[B2GP-PLYP-D3(BJ)//ωB97X-D3(BJ)] cleavage of the B(SiH3)2–SiH3 bond in gas-phase B(SiH3)3 (remark: not checked against measurements): BDE at 0 K = 3.44 eV
[ωB97M-V//ωB97X-D3(BJ)] gas-phase dissociation SiMe2F2 → SiMe2F + F (remark: not checked against measurements): BDE at 0 K = 7.05 eV
[ωB97M-V//ωB97X-D3(BJ)] GaH + F channel of gas-phase GaHF dissociation (remark: not checked against measurements): BDE at 0 K = 3.95 eV
[B2GP-PLYP-D3(BJ)//ωB97X-D3(BJ)] gas-phase dissociation WCl5(OMe2) → WCl4(OMe2) + Cl (remark: not checked against measurements): BDE at 0 K = 2.87 eV
[B2GP-PLYP-D3(BJ)//ωB97X-D3(BJ)] the gas-phase dissociation GeHF3 → GeHF2 + F (remark: not checked against measurements): BDE at 0 K = 5.47 eV
[PBE0-D3(BJ)//ωB97X-D3(BJ)] gas-phase dissociation NMe2 → NMe + CH3, parent molecule: dimethylaminyl radical (remark: not checked against measurements): BDE at 0 K = 3.05 eV
[ωB97M-V//ωB97X-D3(BJ)] gas-phase dissociation Sn(iPr)(NMe2) → Sn(NMe2) + iPr (remark: not checked against measurements): BDE at 0 K = 2.06 eV
[B2GP-PLYP-D3(BJ)//ωB97X-D3(BJ)] the gas-phase dissociation Ti(NEtMe) → Ti + NEtMe (remark: not checked against measurements; a ground state's spin is unsure): BDE at 0 K = 2.72 eV